Simulation summary

[r²SCAN on r²SCAN+rVV10 geometries] low-cristobalite SiO2 (101) facet terminated by single silanols at 4.9/nm², Si atom (in C6H18N3Si; bonded to 3 N, and to O of the surface) of the adsorbed product of the step O-H* + SiH(NMe2)3 → O-Si(NMe2)3* + H2, adsorption density 0.61 nm⁻² (remark: the product may have lower forms): Bader charge of Si (ground state) = 3.11 e, Bader charge of Si (with the core hole, counting its charge) = 3.15 e, adsorbate's gain of Bader electrons with the core hole (which overstates the charge transfer) = 0.20
[ωB97M-V/SMD//B3LYP-D4] second transition state in the aqueous cleavage of the Ge-Ge bond of Ge(GeH3)(OH)2-GeH3 (a cluster model of germanium) by HF with acetic acid, 3 further explicit waters, etchant at 1 mol/L, its parts already together, associative path; at this point: Ge-Ge breaks and H transfer: Ge-Ge Wiberg bond order (bond to the leaving group) = 0.09, intrinsic atomic orbital charge on the central Ge = 1.36 e, intrinsic atomic orbital charge on the leaving Ge = -0.38 e
[PW6B95-D3(BJ)//ωB97X-D3(BJ)] post-reactive complex for Al(CH3)2Cl + SiH2Cl2 → AlH(CH3)Cl + SiHCl2CH3 (ligand exchange, gas phase), singlet state (remark: not checked against measurements): enthalpy at 298 K relative to the separated reactants = -49.8 kJ/mol
[r²SCAN+rVV10] clean Si(001)-2×1, band of the Si-H stretch of SiH3 bonded to Sn (one mode per cell) at the reacting site after the step SiH4(g) → SiH3* + H* (at the two atoms of one dimer (bare Si and bare Sn)), 2.4 nm² cell (remark: not checked against measurements; this method's intensities are noisy on Si and Ge, and weak ones by twofold or more; the product may have lower forms): infrared intensity (per cell, field normal to the surface) = 29 km/mol
[hybrid DFT (HSE06)] a regular Si-Si bond near the interface of SiO2 on Si(001) under 1.5% biaxial tension, 1.6 Å into the Si from interface 1, at a site bonded to 1 O + 3 Si (remark: one site in one model; shallow levels aren't counted): stable charge across the gap of Si = 0.00 e
[DFT (LDA)] rutile TiO2 codoped with 1 Mg_Ti and 1 W_Ti per 8 f.u., most stable configuration found, cell and ions fully relaxed, P1 symmetry, ideal rutile axes (a ≤ b) (remark: not checked against measurements; the cell is polar, so this may be a frozen ferroelectric's response; undoped rutile TiO2 comes out much too soft; includes local shifts around the defects): ionic polarization from formal charges = 10.0 μC/cm²
[DFT (r2SCAN)] tantalum nitride (P-6m2), mode I cleavage on (11-22), structure type WC, layer spacing d = 1.03 Å at the cleavage plane, two Ta–N-terminated surfaces: traction (at a rigid opening of 1.05 Å) = 39.5 GPa, traction (at a rigid opening of 1.4 Å) = 20.8 GPa, traction (at a rigid opening of 1.9 Å) = 8.55 GPa, traction (at a rigid opening of 2.6 Å) = 4.11 GPa, traction (at a rigid opening of 3.6 Å) = 1.72 GPa
[transition-state theory on rev-vdW-DF2//r²SCAN+rVV10] amorphous Si3N4 with 4.3 NH2 and 4.3 NH per nm², reaction [C5H9O2]* + Mo(CO)6 → [C5H9O2]Mo(CO)5* + CO at a full inhibitor layer of pivalic acid (bound by tBuCOOH + NH2* → C5H9O2* + NH3; 3.4 per nm²), 1.16 nm² cell, gas at 10 Pa (remark: not checked against measurements; from a constrained structure, not a true saddle; its edge-sharing tetrahedra may be unusually reactive; one patch of a glass that a learned potential made; the slab has a lower form; with estimated vibrations): Arrhenius activation energy of the reaction from the adsorbed state (250 °C) = 1.88 eV, log10 of the rate constant of the reaction from the adsorbed state in s⁻¹ (250 °C) = -5.9, log10 of the reverse rate constant in s⁻¹ (250 °C) = 12.5, log10 of the reaction probability per collision (250 °C) = -20.4
[r²SCAN+rVV10] ZnEt2 adsorbed on Si0.5Ge0.5(100)-(2×1), with one H on each dimer atom, non-dissociative adsorption, θ = 0.82 nm⁻² (remark: one random arrangement of the alloy; at best metastable, as a reacted form is lower in r2SCAN+rVV10): deformation energy of the surface = 0.01 eV, deformation energy of the adsorbate = 0.01 eV, interaction energy of the deformed adsorbate and surface = -0.57 eV, nonlocal dispersion term of the adsorption energy = -0.36 eV
[HSE06 on r²SCAN geometries] a-In–Ga–Zn–O with cation ratio In:Ga:Zn = 2:1:3, O atom (bonded to 1 In, 1 Ga and 1 Zn; to 1 In, 2 Ga and 1 Zn without the defect; 3.52 Å from the defect) at interstitial H (charge -1; as H on metal; nearest metals Ga at 1.7 Å, Zn at 2.0 Å, Zn at 2.4 Å, Zn at 2.8 Å and Zn at 3.2 Å) (remark: such values missed their lab check; a learned potential made the glass; usually not the lowest form at this charge): quadrupole coupling C_Q of ¹⁷O = 3.54 MHz
[hybrid DFT (HSE06)] Lu3BC3 (Cmcm), r2SCAN structure, axes a < b < c: ballistic conductance per area (across the (001) plane) = 0.0729 ×10¹⁵ S/m², ballistic conductance per area (across the (100) plane) = 0.0878 ×10¹⁵ S/m², ballistic conductance per area (across the (010) plane) = 0.0849 ×10¹⁵ S/m², ballistic conductance per area (across the (110) plane) = 0.0940 ×10¹⁵ S/m², ballistic conductance per area (across the (101) plane) = 0.0891 ×10¹⁵ S/m², ballistic conductance per area (across the (011) plane) = 0.0867 ×10¹⁵ S/m²
[harmonic transition-state theory on rev-vdW-DF2] Al(CH3)BrCl* → AlBrCl* + CH3* reaction on aluminum-terminated γ-TiAl(110) (remark: this method missed its lab check on barriers): log10 of the forward rate constant in s⁻¹ (200 °C) = 8.6, log10 of the forward rate constant in s⁻¹ (300 °C) = 9.2, log10 of the forward rate constant in s⁻¹ (400 °C) = 9.6, log10 of the backward rate constant in s⁻¹ (300 °C, per site at unit coverages) = 11.0, log10 of the reaction probability per collision from the gas (300 °C) = 0.0
[LAK on r²SCAN geometries] a-In–Ga–Zn–O with cation ratio In:Ga:Zn = 1:2:1, O atom (bonded to 1 In, 1 Ga and 1 Zn; 3.00 Å from the defect) at an O vacancy (charge 0; the missing O was bonded to 1 Ga and 3 Zn; nearest metals Zn at 1.5 Å, Zn at 1.6 Å, Zn at 1.6 Å, Ga at 2.7 Å and In at 3.5 Å) (remark: such values missed their lab check; a learned potential made the glass): quadrupole coupling C_Q of ¹⁷O = 4.85 MHz
[scalar-relativistic r²SCAN] isolated Ni⁰–Os⁰ atom pair, nickel projectile, osmium target at rest, energies in the laboratory system, classical scattering by the repulsive branch of the lowest state identified (remark: not checked against measurements): nuclear stopping cross section (at 131 eV) = 191 eV Å², nuclear stopping cross section (at 393 eV) = 380 eV Å², nuclear stopping cross section (at 1309 eV) = 745 eV Å², nuclear stopping cross section (at 3926 eV) = 1270 eV Å²
[PBE0-D3(BJ)//ωB97X-D3(BJ)] the gas-phase dissociation SiF2(NEtMe) → SiF2 + NEtMe (remark: not checked against measurements): bond dissociation energy at 0 K = 2.09 eV
[DFT (r2SCAN)] HfO2 in the tetragonal P42/nmc structure with Y replacing 6.25% of the cations, charge-balanced by vacancies on 1.56% of the O sites, polar-phase (111) in-plane lattice, ε∥ = +2%, this phase in its lowest-energy epitaxial orientation, single quasirandom Hf30Y2O63 supercell (remark: not checked against measurements; the tetragonal cell is distorted, and is tetragonal only on average): mean optical permittivity = 4.62
[r²SCAN on HSE06 geometries] bixbyite indium oxide (Ia-3), interstitial F atom (F_i), charge 0, spin 1/2, about C1 symmetry, nucleus: In with 6 O at 2.11 to 2.24 Å, 4.64 Å from the atom with the most spin (remark: the isotropic part lacks core polarization): isotropic ¹¹⁵In hyperfine coupling a = -29.8 MHz, axial ¹¹⁵In hyperfine coupling b (A∥ = a + 2b) = 1.67 MHz
[r²SCAN on HSE06 geometries] aluminum nitride, O-vacancy pair (O_N–V_N), charge -1, spin 1/2, about Cs symmetry, nucleus: Al with 4 N at 1.88 to 1.91 Å, 3.44 Å from the atom with the most spin, mean of 2 alike (remark: the sign means little, as η is near 1): quadrupole coupling eQVzz/h of ²⁷Al = -2.72 MHz
[B3LYP-D4/C-PCM] Si-O bond breaking by HF + H3O⁺ (aqueous, SiO_xN_y cluster model Si(NHSiH3)2(OH)-OSiH3), 3 additional explicit water molecules, 1 M preassociated etchant, associative pathway (remark: this method missed its lab check): Gibbs energy rise at 25 °C (between the two points that set ωB97M-V's barrier) = 41.2 kJ/mol
[PBE0-D3(BJ)/SMD//B3LYP-D4 with no outer waters] anation of [La(H2O)9]³⁺ by H2PO4⁻ in aqueous medium to yield [La(H2PO4)(H2O)8]²⁺ and H2O, ligand, in any protonation state: phosphate (remark: the same calculation in ωB97M-V/SMD missed its lab check; the method's mean absolute error on like measurements is 8.8 log units): log10 of the binding constant at 25 °C = 4.6
[B2GP-PLYP-D3(BJ)//ωB97X-D3(BJ)] gaseous Hf(NH3), name: amminehafnium (remark: not checked against measurements; spin-contaminated): vertical ionization energy = 5.35 eV, adiabatic ionization energy = 5.27 eV
[HSE06 on r²SCAN geometries] a-In–Ga–Zn–O with cation ratio In:Ga:Zn = 5:1:6, O atom (bonded to 2 In and 1 Zn; to 3 In and 1 Zn without the defect; 3.11 Å from the defect) at interstitial H (charge +1; as a hydroxyl; nearest metals Zn at 2.5 Å, Zn at 2.6 Å, In at 2.7 Å, In at 3.0 Å and Zn at 3.3 Å) (remark: such values missed their lab check; a learned potential made the glass): quadrupole coupling C_Q of ¹⁷O = 4.75 MHz
[RPBE on rescaled rev-vdW-DF2 geometries] Ti in place of one Ni atom 0.3 Å below the Ni/Si-terminated NiSi(111) surface, axes b < a < c, Ti relaxes off the site (remark: the same calculation in rev-vdW-DF2 missed its lab check on pure metals): substitution energy (Ti taken from solid Ti, Ni returned to ferromagnetic solid Ni) = 0.23 eV, segregation energy (from the like site 4.0 Å deep, negative if this site is favored) = -0.86 eV
[PBE0-D3(BJ)//ωB97X-D3(BJ)] electron-impact dissociative attachment of TeHCl gas forming TeH and Cl⁻ (remark: not checked against measurements): thermochemical threshold energy at 0 K = -1.01 eV
[DFT (LDA)] boron-doped wurtzite GaN (8.33% of cation sites), (0001) film, in-plane biaxial strain -3%, a single quasi-random Ga44B4N48 configuration (remark: not checked against measurements): longitudinal sound speed along c at open circuit = 8.66 km/s
[scalar-relativistic CCSD(T)] isolated Sb⁰–Ir⁰ atom pair, lowest-energy electronic solution found, vs. two non-interacting atoms (remark: not checked against measurements): interaction energy (0.9 Å apart) = 497.1 eV, interaction energy (1 Å apart) = 315.3 eV
[DFT (LDA)] m-phase HfO2 (P21/c) with a silicon content of 3.12% of all cations, fully relaxed, single Hf31SiO64 SQS: mean static permittivity (at fixed strain) = 17.7, lowest principal static permittivity (at fixed strain) = 14.7, middle principal static permittivity (at fixed strain) = 18.1, highest principal static permittivity (at fixed strain) = 20.4
[HSE06 (relaxed in HSE06)] H2 molecule at an interstitial site in amorphous InGaZnO with an In:Ga:Zn ratio of 3:1:1 (remark: a learned potential made the glass; not checked against measurements): standard deviation over sites beside voids of the lowest single-hop barrier (charge 0, from H2 to one H on metal and a hydroxyl) = 0.20 eV, standard deviation over sites beside voids of the lowest single-hop barrier (charge 0, H2 moves to another place) = 0.56 eV
[hybrid DFT (HSE06)] barium-doped HfO2 in the polar Pca2_1 phase, Ba on 6.25% of cation sites with compensating V_O on 3.12% of O sites, cell and ions relaxed to zero stress, single Hf30Ba2O62 SQS cell, single-domain state, 1 along the long axis, 3 along P measured from the fluorite phase (remark: not checked against measurements): piezoelectric constant d33 = -1.9 pm/V, piezoelectric constant d31 = -4.2 pm/V, piezoelectric constant d32 = -3.6 pm/V, piezoelectric constant d15 = -7.6 pm/V, piezoelectric constant d24 = 3.1 pm/V, piezoelectric constant d33,f of a clamped film (along c) = -4.07 pm/V
[PBE0-D3(BJ)/SMD//B3LYP-D4 with no outer waters] reaction [Y(H2O)8]³⁺ + NH2OH ⇌ [Y(NH2OH)(H2O)7]³⁺ + H2O in aqueous solution, ligand, in any protonation state: hydroxylamine (remark: the same calculation in ωB97M-V/SMD missed its lab check; the method's mean absolute error on like measurements is 8.8 log units): log10 of the binding constant at 25 °C = 1.1
[r²SCAN + T-matrix and Boltzmann transport] 3C-silicon carbide, Ti-on-C substitution (Ti_C), defect charge +2, off-center Ti resembling an interstitial next to a vacancy, scattering by free carriers excluded, 1e20 defects per cm³ (remark: this method missed its lab check on dopants that give free carriers; the defect's scattering is probably a little low): mean phonon-defect scattering rate from the force-constant change alone (2 THz) = 0.42 ns⁻¹, mean phonon-defect scattering rate from the force-constant change alone (3 THz) = 2.6 ns⁻¹, mean phonon-defect scattering rate from the force-constant change alone (4 THz) = 11 ns⁻¹, mean phonon-defect scattering rate from the force-constant change alone (6 THz) = 180 ns⁻¹, mean phonon-defect scattering rate from the force-constant change alone (8 THz) = 230 ns⁻¹, mean phonon-defect scattering rate from the force-constant change alone (12 THz) = 200 ns⁻¹
[CCSD(T)//PBE0-D3(BJ)] gas-phase reaction TaHCl4 → TaCl3 + HCl (remark: not checked against measurements; a ground state's spin is unsure): reaction enthalpy at 298 K = 228.9 kJ/mol